Calculated properties

crystal; space group; case; experiment; method; remark; ΔEf [eV per atom]
CuCr2S4; Fd-3m, cubic; initial structure: Fd-3m; -; PBE; -; -0.66
Ni4SeTe3; P-3m1; P-3m1 order with 50% unlike pairs; -; optB86b-vdW; doubtful: it includes the strain energy of another functional's geometry; -0.20
Co2AlSb; Pmn21, orthorhombic; -; -; r2SCAN+rVV10; doubtful: it includes the strain energy of another functional's geometry; -0.02
MgFe3Ge2O8; C2/m, monoclinic; -; -; PBE+U; -; -1.99
KAgH2O2; Pm, monoclinic; -; -; PBE+D3(BJ); doubtful: it includes the strain energy of another functional's geometry; -0.91
CoNi4Si10; Immm, orthorhombic; -; -; PET-OMat-S (machine-learned potential); -; -0.39
WGeO4; P4/mmm, tetragonal; -; -; PBE; doubtful: it includes the strain energy of another functional's geometry; -1.38
ordered Ge0.75Si0.25; P-3m1, trigonal; -; -; PBEsol; doubtful: it includes the strain energy of another functional's geometry; 0.03
K5PS4Cl2; Amm2; -; -; PBEsol; -; -1.31
wurtzite ZnO; P63mc; -; formation enthalpy = -348.28 kJ/mol (298.15 K); SevenNet-0+D3(BJ) (machine-learned potential); -; -1.48
HgGaSSe; P-6m2, hexagonal; -; -; rVV10; -; -0.23
In3GaAl2P6; P3m1, trigonal; -; -; PET-OMAD-S (machine-learned potential); -; -0.33
WTaS4; -; free-standing 2D crystal; -; PBEsol; doubtful: it includes the strain energy of another functional's geometry; -0.99
antiperovskite Ca3SnO; Pm-3m; -; -; PBEsol; -; -1.70
ordered TlCl0.5I0.5; R-3m, rhombohedral; -; -; MACE-MPA-0 (machine-learned potential); -; -0.96
Ni3Ag3Sn2; Pm, monoclinic; -; -; AM05; doubtful: it includes the strain energy of another functional's geometry; 0.00
Ge7C; P3m1; -; -; LDA; doubtful: it includes the strain energy of another functional's geometry; 0.36
Nb3VO8; Cmmm, orthorhombic; -; -; PBE; -; -2.56
TiIrBr6; C2/c, monoclinic; -; -; PBE+rVV10L; doubtful: it includes the strain energy of another functional's geometry; -0.94
ordered AlAs0.5Sb0.5; R3m, rhombohedral; -; -; PBE; -; -0.30
LiSnVF6; P312; -; -; PBE+U; -; -3.01
GeSiC2; P3m1; -; -; PBEsol; -; 0.06
Pt2Ni6GeSi3; Pm; -; -; r2SCAN; doubtful: it includes the strain energy of another functional's geometry; -0.47
Ti4TeO3; P-6m2, hexagonal; -; -; SevenNet-0 (machine-learned potential); -; -1.75
SbBN2; P-6m2, hexagonal; -; -; MACE-MPA-0 (machine-learned potential); doubtful: it includes the strain energy of another functional's geometry; 1.29
NaLaRu2O6; P4/mmm, tetragonal; -; -; PBEsol; doubtful: it includes the strain energy of another functional's geometry; -1.84
Mg4SnSe4Te; R3m, rhombohedral; -; -; vdW-DF-C09; -; -1.09
CoNiSi; P3m1, trigonal; -; -; SevenNet-0 (machine-learned potential); -; -0.49
BiScO3; R3c, rhombohedral; -; -; PBE; doubtful: it includes the strain energy of another functional's geometry; -2.24
SnCdSe2; -; free-standing 2D crystal; -; PBEsol; doubtful: it includes the strain energy of another functional's geometry; -0.28
In2AlP2As; P3m1, trigonal; -; -; PBEsol; -; -0.27
InB4Sb5; Cm, monoclinic; -; -; PBEsol; -; 0.42